Simulation summary

C on O's site next to P on Si's site in α-quartz SiO2 (space group P3221) (charge 0, spin 1/2, about C1 symmetry, nucleus: O with 2 Si at 1.60 to 1.63 Å, 2.85 Å from the atom with the most spin) was studied in HSE06, where its isotropic part of the ¹⁷O hyperfine tensor equals -1.13 MHz, its anisotropic ¹⁷O hyperfine coupling constant b (A∥ = a + 2b) equals -1.52 MHz, its ¹⁷O quadrupolar coupling constant CQ equals -5.25 MHz, its asymmetry of the EFG tensor equals 0.17, its spin-up minus spin-down electron count in the atom's Voronoi cell equals 0.009 electrons and its PAW-sphere p spin population of the atom equals 0.006 electrons.
An yttrium substitutional on hafnium in monoclinic hafnium(IV) oxide (space group P21/c) (charge +1, spin 1, about C1 symmetry, nucleus: O with 2 Hf at 2.14 to 2.17 Å and 1 Y at 2.36 Å, with the most spin) was studied in HSE06 (remark: a lower, rearranged state exists), where its isotropic part of the ¹⁷O hyperfine tensor equals -22.0 MHz, its anisotropic ¹⁷O hyperfine coupling constant b (A∥ = a + 2b) equals -60.4 MHz, its ¹⁷O quadrupolar coupling constant CQ equals -14.5 MHz, its asymmetry of the EFG tensor equals 0.29, its spin-up minus spin-down electron count in the atom's Voronoi cell equals 0.814 electrons and its s-orbital spin population in the atom's PAW sphere equals 0.011 electrons.